Computed values

Q: What does r²SCAN give for SmNiBC in P4/nmm?
A: The bulk modulus B is 162 GPa.

Task: estimate the r2SCAN+rVV10 result for a (001) slab of Na₂SnGeI₃Br₃ in P2₁/m.
Answer: surface energy per unit area 0.15 J/m2

Task: estimate the r2SCAN, from the elastic constants result for CaGa₂AlON₃ in P6₃mc.
Answer: polycrystalline longitudinal sound velocity 8.14 km s⁻¹, S-wave velocity VS of the polycrystalline aggregate 4.70 km s⁻¹ and elastic Debye temperature 681 K

Task: estimate the r²SCAN result for ordered Cd₀.₂₅Zn₀.₇₅Te in P4̄3m.
Answer: cell volume per atom 30.2 Å³/atom

Q: What does r2SCAN+rVV10 give for ZrPt₃ in R3̄m?
A: The bulk modulus B is 250 GPa.

Task: estimate the r²SCAN result for CoAl₅(BO₃)₆ in P3̄.
Answer: shear modulus G 154 GPa and Young's modulus 377 GPa

Q: What does r²SCAN give for ZrTi₂ in C2/m?
A: The spin polarization P of the electric current (P < 0 for minority spin) is 0.00 %, the ħω_p (minimum over directions) is 2.98 eV, the highest Drude plasma frequency along any direction is 3.83 eV, the ρλ product is 13.3 10⁻¹⁶ Ω m², the ρλ along the best axis is 11.6 10⁻¹⁶ Ω m² and the ρλ along the worst axis is 17.4 10⁻¹⁶ Ω m².

Task: estimate the r²SCAN result for Y₃Sc₄Se₈ in R3̄m.
Answer: net magnetization 0.00 μB per atom

Q: What does r²SCAN give for MgSc₆SiO₁₂ in R3̄?
A: The shear modulus G is 89 GPa and the Young's modulus is 229 GPa.

Q: What does r2SCAN+rVV10 give for CaIn₂P₂ in P6₃/mmc?
A: The ΔEf is -0.77 eV atom⁻¹.

Task: estimate the r2SCAN+rVV10 result for RhAsSe in Pca2₁.
Answer: cell volume per atom 17.6 Å³/atom

Task: estimate the r²SCAN result for Pd₂AgZn in I4/mmm.
Answer: net magnetization 0.00 μB per atom

Q: What does r²SCAN give for ScZrN2 in P63/mmc (spin-orbit: if heavy)?
A: The 300 K resistivity of 8-nm-wide square nanowires from r2SCAN, corrected for spin-orbit interaction where applicable is 38.8 micro-ohm cm.

Q: What does phonons alone in PBEsol, at 300 K give for orthorhombic NiGe?
A: The 300 K mean free path of conduction electrons is 13.8 nm.

Q: What does r2SCAN+rVV10 give for AcOI in P4/nmm?
A: The bulk modulus B is 30 GPa.

Task: estimate the r²SCAN result for SrP in P6̄2m.
Answer: bulk modulus B 48 GPa

Task: estimate the GGA-PBEsol result for Nb₅N₆ in P6₃/mcm (wavelength: 633, thickness: 10).
Answer: colour coordinate b* 6, metric chroma (C*) 6, solar absorptance αs (flat surface) 50 %, daylight transmittance at a film thickness of 10 nm 24 %, width of the spectral range with hyperbolic behavior 0.00 eV and polarization contrast in reflectance at 633 nm 10 points

Q: What does r²SCAN give for TlGe2Te3 in Imm2?
A: The ΔEf is -0.08 eV atom⁻¹.

Q: What does Boltzmann equation in PET-MAD, on a structure that the potential relaxed and DFT didn't give for CsBe₂I₅ in P31m (temperature: 300)?
A: The relative coherence contribution to the lattice thermal conductivity at room temperature (BTE, machine-learned potential) is 14.00 %, the fractional four-phonon scattering rate Γ4/Γ_tot of heat-carrying phonons at room temperature from the Boltzmann transport equation (BTE) using an ML interatomic potential is 21.0 %, the phonon mean free path at 50% cumulative lattice thermal conductivity at room temperature (BTE, machine-learning potential) is 8.1 nm, the κph(300 K) along a from Boltzmann transport with a machine-learned force field is 0.68 W/m-K, the κ_lat along the b axis at room temperature from the phonon Boltzmann equation with a machine-learned potential is 0.68 W/m-K and the lattice thermal conductivity along the c axis at room temperature (BTE, MLIP) is 0.21 W/m-K.

Task: estimate the r2SCAN+rVV10 result for Au₂Al₃ in P3̄m1.
Answer: net magnetization 0.00 μB per atom

Task: estimate the r2SCAN+rVV10 result for a (101) slab of Na₃PSe₄ in P4̄2₁c.
Answer: surface energy per unit area 0.38 J/m2

Q: What does r²SCAN give for LiMgGa₁₀O₁₆ in C222₁?
A: The net magnetization is 0.00 μB per atom.

Task: estimate the r²SCAN result for CaRh3Ga2 in P6/mmm.
Answer: cell volume per atom 17.1 Å³/atom

Q: What does r2SCAN+U+rVV10 give for ZnCo₂O₄ in Fd3̄m (temperature: 300)?
A: The κph ∥ c (300 K, BTE, r2SCAN with Hubbard U) is 63.81 W/m-K.